tetragonal SrCa2NSb (P4/mmm)
functional: PET-MAD-S 1.6+D3(BJ) (machine-learned potential)
V/N: 24 Å^3/atom

CsCuSe (Cmcm)
functional: DFT (LDA)
minimum optical phonon frequency ω_min at the Γ point (imaginary modes negative): 21.53 cm^-1

rhombohedral AuInPd (R-3m)
functional: DFT-HSE06
D(E) averaged from about 0.2 eV below to about 0.2 eV above EF: 0.309 states/eV per atom

orthorhombic Sr2CoIrIn4 (Amm2)
functional: HSEsol
calculated Eg: 0.0 eV

orthorhombic FeCoB2 (Imm2)
functional: DFT-r2SCAN
K0: 272 GPa

monoclinic BaTa2O6 (C2/m)
functional: DFT-PBEsol
average high-frequency dielectric constant: 3.952
long-wavelength index of refraction (isotropic average): 1.988

MoPtGe (P21/m)
functional: DFT-r2SCAN
enthalpy of formation: -0.2 eV per atom

rock-salt HfN (Fm-3m), shear strain of +1.8% between the [001] and [110] directions
functional: DFT-r2SCAN
D(E) averaged from about 0.2 eV below to about 0.2 eV above EF: 0.295 states/eV per atom
average electron speed at the Fermi level: 11.12 10⁵ m/s
energy difference ΔE with respect to the unstrained lattice: 1.583 meV/atom
τ: 2.396 GPa

orthorhombic ordered Al1.5Ga0.5NAs (Amm2)
functional: DFT-r2SCAN
minimum optical phonon frequency ω_min at the Γ point (imaginary modes negative): 82.30 cm^-1

Ba2AlTaO6 (Fm-3m), +1% uniaxial strain along [001]
functional: PET-OMAD-S+D3(BJ) (machine-learned potential)
mean phonon thermal conductivity κph at a temperature of 300 K: 9.441 W/(m K)
300 K lattice thermal conductivity (LTC) transverse to the c axis: 9.617 W/(m K)
c-axis κ_lat at room temperature: 9.086 W/(m K)
isotopically pure lattice thermal conductivity κ_pure at room temperature, averaged over x, y and z: 9.482 W/(m K)

Zr3W (Pm-3n)
functional: WC
D(E) averaged from about 0.2 eV below to about 0.2 eV above EF: 1.606 states/eV per atom

tetragonal Pb2Fe2OS2F2 (I4/mmm)
functional: MS0
net spin moment: 0.9 μ_B/atom

monoclinic AgAsO3 (C2/m)
functional: PET-OMAD-S (machine-learned potential)
K0: 118 GPa

tetragonal La2RhAuC (P4/mmm)
functional: r2SCAN+D3(BJ)+SOC
enthalpy of formation: -0.6 eV per atom

monoclinic Cu2HgSnSe3Te (Cm), -1.5% biaxial strain parallel to (010), zero out-of-plane strain
functional: r2SCAN+D3(BJ)-ATM
D(E) averaged from about 0.2 eV below to about 0.2 eV above EF: 0.050 states/eV per atom
energy difference ΔE with respect to the unstrained lattice: 5.103 meV/atom
average in-plane stress (tensile positive): -2.182 GPa

full-Heusler TiRu2Ge, shear strain of +3.6% between the [110] and [001] directions
functional: DFT-HSE06
energy difference ΔE with respect to the unstrained lattice: 7.946 meV/atom
τ: 5.208 GPa

tetragonal TiPt4Al3 (P4/mmm)
functional: DFT-PBEsol
V/N: 15 Å^3/atom

AgInSnSe4 (I-4)
functional: MACE-MPA-0+D3(BJ) (machine-learned potential)
V/N: 27 Å^3/atom

tetragonal Fr2MnI2Cl4 (I4/mmm)
functional: DFT-r2SCAN
enthalpy of formation: -1.6 eV per atom

tetragonal K2WO4 (I-42m)
functional: DFT-PBEsol
K0: 19 GPa

InAlPSb (R3m), -2.4% biaxial strain in the (0001) plane
functional: DFT-PBEsol
V/N: 26 Å^3/atom

triclinic POF (P1)
functional: r2SCAN+D3(BJ)
V/N: 16 Å^3/atom

Ba6ZrS8 (Fm-3m)
functional: revTPSS
calculated Eg: 2.4 eV

tetragonal MgCu4Zn2Ga (P4/mmm)
functional: r2SCAN+SOC
D(E) averaged from about 0.2 eV below to about 0.2 eV above EF: 0.211 states/eV per atom